DFT results

Task: estimate the MACE-MPA-0 (machine-learned potential) result for Sc2BiAlO6 (R-3).
Answer: energy of formation -2.82 eV/atom